Compound	Symmetry	System	Method	Remark	Result	experiment
tetragonal Sc2Sr3O6	I4/mmm, no. 139	-	SevenNet-0 (machine-learned potential)	-	lowest q = 0 optical phonon frequency ν_opt (minus sign if imaginary) 52.32 cm⁻¹	-
gamma-MoC	P-6m2	-2% biaxial strain in the (0001) plane	DFT-LDA	-	lowest q = 0 optical phonon frequency ν_opt (minus sign if imaginary) 578.3 cm⁻¹	-
rhombohedral CoFe3Nb2	R-3m, no. 166	-	r²SCAN	doubtful	lowest q = 0 optical phonon frequency ν_opt (minus sign if imaginary) 165.6 cm⁻¹	-
tetragonal Zn3La2Sc	P4/mmm, no. 123	-	PET-MAD-S 1.6 (machine-learned potential)	-	lowest q = 0 optical phonon frequency ν_opt (minus sign if imaginary) 59.75 cm⁻¹	-
orthorhombic FeS2	-	under biaxial strain of +1.5% in the (001) plane	r²SCAN	-	lowest q = 0 optical phonon frequency ν_opt (minus sign if imaginary) 207.4 cm⁻¹; direction-averaged lattice contribution to the thermal conductivity at 300 K 44.88 W m-1 K-1; κl,avg (300 K, no isotope scattering) 48.31 W m-1 K-1	unstrained FeS2 (Pa-3): thermal conductivity 38 W/(m K) (273 K)
orthorhombic W2RuC2N	Amm2, no. 38	-	GGA-PBEsol	-	lowest q = 0 optical phonon frequency ν_opt (minus sign if imaginary) 34.96 cm⁻¹	-
tetragonal TaZrScO6	P4_2nm, no. 102	-	r²SCAN	-	lowest q = 0 optical phonon frequency ν_opt (minus sign if imaginary) 64.96 cm⁻¹; mean high-frequency relative permittivity 4.774; orientationally averaged refractive index in the long-wavelength limit 2.185; Δn (ne − no) 0.120	-
orthorhombic Pb3SnSTeSe2	Pmm2, no. 25	uniaxially strained by -1% along [100]	PET-OMat-S (machine-learned potential)	-	lowest q = 0 optical phonon frequency ν_opt (minus sign if imaginary) -26.49 cm⁻¹	-
TaVCu6Zn4	I4/mmm	+2.4% shear strain between [110] and [001]	r²SCAN	-	lowest q = 0 optical phonon frequency ν_opt (minus sign if imaginary) 85.95 cm⁻¹	-
wurtzite InP	-	-	r²SCAN	-	lowest q = 0 optical phonon frequency ν_opt (minus sign if imaginary) 53.92 cm⁻¹	-
tetragonal GaInMnTe4	I-4, no. 82	at the lattice parameters of MgInGaTe4	PET-OMat-S (machine-learned potential)	-	lowest q = 0 optical phonon frequency ν_opt (minus sign if imaginary) 48.99 cm⁻¹	-
MgTaCo2	P4/mmm	-0.8% biaxial strain in the (001) plane	r²SCAN	-	lowest q = 0 optical phonon frequency ν_opt (minus sign if imaginary) 155.0 cm⁻¹	-
monoclinic InLu3C2F4	Cm, no. 8	-	GGA-PBEsol	-	lowest q = 0 optical phonon frequency ν_opt (minus sign if imaginary) 80.00 cm⁻¹; mean high-frequency relative permittivity 6.427; orientationally averaged refractive index in the long-wavelength limit 2.535	-
Ga5N2PAs2	Cm	-	GGA-PBEsol	-	lowest q = 0 optical phonon frequency ν_opt (minus sign if imaginary) 64.39 cm⁻¹	-
trigonal W4Ti5	P-3m1, no. 164	-	GGA-PBEsol	-	lowest q = 0 optical phonon frequency ν_opt (minus sign if imaginary) 52.67 cm⁻¹; phonon resistivity ρph perpendicular to c at T = 300 K 80.74 micro-ohm cm; phonon-limited resistivity along the c axis at 300 K 57.33 micro-ohm cm; electron-phonon coupling constant λ 1.320; electron mean free path at 300 K 1.584 nm	-
rhombohedral AlGa3Zn2O8	R-3m, no. 166	under biaxial strain of -3% in the (0001) plane	GGA-PBEsol	-	lowest q = 0 optical phonon frequency ν_opt (minus sign if imaginary) 115.2 cm⁻¹; mean high-frequency relative permittivity 3.976; orientationally averaged refractive index in the long-wavelength limit 1.994; Δn (ne − no) 0.015	-
tetragonal GeSi3C4	P-4m2, no. 115	uniaxially strained by +3% along [001]	GGA-PBEsol	-	lowest q = 0 optical phonon frequency ν_opt (minus sign if imaginary) 201.3 cm⁻¹; mean high-frequency relative permittivity 7.365; orientationally averaged refractive index in the long-wavelength limit 2.714	-
NaAg2GaCl6	R3	on the lattice of NaAg2InCl6	GGA-PBEsol	-	lowest q = 0 optical phonon frequency ν_opt (minus sign if imaginary) 33.12 cm⁻¹	-
monoclinic GaSb3Se3Te3	Pm, no. 6	-	DFT-LDA	-	lowest q = 0 optical phonon frequency ν_opt (minus sign if imaginary) 29.86 cm⁻¹	-
cubic BiAu4Ca4Sb3	P-43m, no. 215	-	GGA-PBEsol	-	lowest q = 0 optical phonon frequency ν_opt (minus sign if imaginary) 55.08 cm⁻¹	-
cubic GaCoFeV	F-43m, no. 216	under biaxial strain of +0.8% in the (001) plane	r²SCAN	doubtful	lowest q = 0 optical phonon frequency ν_opt (minus sign if imaginary) 210.5 cm⁻¹	-
orthorhombic Pt2CaSrGe6	Amm2, no. 38	at the lattice parameters of BaSrPt2Ge6	PET-OMat-S (machine-learned potential)	-	lowest q = 0 optical phonon frequency ν_opt (minus sign if imaginary) 64.56 cm⁻¹	-
Lu2C3N6	C2/m	-	PET-OMAD-S (machine-learned potential)	-	lowest q = 0 optical phonon frequency ν_opt (minus sign if imaginary) 73.90 cm⁻¹	-
1T-HfS2	-	-	PET-OMAD-S+D3(BJ) (machine-learned potential)	-	lowest q = 0 optical phonon frequency ν_opt (minus sign if imaginary) 154.6 cm⁻¹	-
trigonal Ti2TaSiC4	P3m1, no. 156	uniaxially strained by -0.8% along [0001]	GGA-PBEsol	-	lowest q = 0 optical phonon frequency ν_opt (minus sign if imaginary) 76.62 cm⁻¹	-
Pd3S2	R32	-	HSE	-	lowest q = 0 optical phonon frequency ν_opt (minus sign if imaginary) 112.7 cm⁻¹	-
orthorhombic In2Ba	Imma, no. 74	under biaxial strain of -0.75% in the (001) plane	MACE-MPA-0 (machine-learned potential)	-	lowest q = 0 optical phonon frequency ν_opt (minus sign if imaginary) 50.42 cm⁻¹	-
orthorhombic W3Mo	Immm, no. 71	-	HSE	-	lowest q = 0 optical phonon frequency ν_opt (minus sign if imaginary) 130.8 cm⁻¹	-
tetragonal Bi2SmO4Cl	P4/mmm, no. 123	-	GGA-PBEsol	-	lowest q = 0 optical phonon frequency ν_opt (minus sign if imaginary) 53.98 cm⁻¹	-
tetragonal ZnAgCdPt	P4mm, no. 99	-	HSE	doubtful: it relaxed to a cell whose proportions differ from the given one's by over 8%	lowest q = 0 optical phonon frequency ν_opt (minus sign if imaginary) 68.97 cm⁻¹	-
Lu2Cl3I3	P-6	-	r²SCAN	-	lowest q = 0 optical phonon frequency ν_opt (minus sign if imaginary) 28.53 cm⁻¹; mean high-frequency relative permittivity 3.550; orientationally averaged refractive index in the long-wavelength limit 1.884	-
NbNi6Ge	P-6m2	-	GGA-PBEsol	-	lowest q = 0 optical phonon frequency ν_opt (minus sign if imaginary) 112.2 cm⁻¹; phonon resistivity ρph perpendicular to c at T = 300 K 33.41 micro-ohm cm; phonon-limited resistivity along the c axis at 300 K 10.80 micro-ohm cm; electron-phonon coupling constant λ 0.127; electron mean free path at 300 K 10.61 nm	-